DFT results

At the PET-MAD-S 1.6 (machine-learned potential) level, TaVRe [Imma, no. 74] ([001] axis strained uniaxially by +2%) shows a cell volume per atom of 15.7 Å3/atom. According to HSE06+D4, Cu3PS2Se2 [C2, no. 5] ([100]–[010] shear strain: +6.75%) has a calculated electronic band gap of 1.23 eV. According to GGA-PBE, TaSiC2 [P63mc] (+4.5% uniaxial strain along [1-100], other dimensions held) has an electronic density of states near the Fermi level (within about 0.2 eV) of 0.365 states/eV per atom, an E_strained − E_unstrained of 27.25 meV/atom and a σ_uniaxial (tensile > 0) of 15.09 GPa. At the HSE06@PBE level, SiC3 [Imm2] (+3% uniaxial strain along [100], other dimensions held) shows a calculated electronic band gap of 1.76 eV. At the r²SCAN level, Ba2HfRuO6 [P4/mmm, no. 123] (ε_biax = -0.8% in the (001) plane) (remark: not the ground state) shows an a of 4.061 Å, a c-axis length of 8.233 Å, a theoretical density of 7.951 g cm⁻³, a mean nearest-neighbor separation of 2.193 Å, a shortest bond length from Ba to its first coordination sphere of 2.853 Å and a maximum first-shell Ba–neighbour separation r_max of 2.931 Å. According to GGA-PBEsol, Si6Ge5Sn [P3m1, no. 156] (remark: doubtful: the gap is so narrow that the bands may be crossed or inverted) has a calculated electronic band gap of 0.08 eV. As measured, TiO2 (rutile, P42/mnm) has a Young's modulus of 284.2 GPa (polycrystal, 298 K) and a Poisson's ratio of 0.29 (isotropic polycrystalline average). As measured, TiO2 (tetragonal) has a shear modulus of 113 GPa (polycrystal, 293 K). At the MACE-MPA-0 (machine-learned potential) level, cubic titania [Fm-3m, no. 225] shows a shear modulus (VRH average) of 84.44 GPa, a Hill-averaged Young's modulus of 226.2 GPa, a structural energy difference relative to the C2/m form of 280.6 meV/atom and a Voigt-Reuss-Hill Poisson ratio ν_VRH of 0.339. At the GGA-PBE level, ordered Hf0.5Ti0.5N [P-6m2, no. 187] shows a cell volume per atom of 10.7 Å3/atom. According to PET-MAD-S 1.6+D3(BJ) (machine-learned potential), alpha-mercuric sulfide (ε_biax = -0.75% in the (10-10) plane) has an E_strained − E_unstrained of 0.288 meV/atom and a ⟨σ_∥⟩ (tension positive) of -0.331 GPa. According to GGA-PBEsol, a two-dimensional structure of MgPbO2 (in-plane strain: +2%, biaxial) has an E_strained − E_unstrained of 8.741 meV/atom and an average in-plane stress (tensile positive) of 5.487 N/m. According to GGA-PBE, IrSi [Pmmn] (at 8 GPa) has an electronic density of states near the Fermi level (within about 0.2 eV) of 0.447 states/eV per atom and a mean magnitude of the group velocity on the Fermi surface of 5.155 10⁵ m/s. At the GGA-PBEsol level, Mn2CuAl [Pmmm, no. 47] ([010]–[100] shear strain: +1.5%) shows an electronic density of states near the Fermi level (within about 0.2 eV) of 0.804 states/eV per atom, a mean magnitude of the group velocity on the Fermi surface of 3.141 10⁵ m/s, a DOS spin polarization near E_F of -35.96 %, a largest local magnetic moment (spin contribution) of 2.627 μ_B and an E_strained − E_unstrained of 1.113 meV/atom.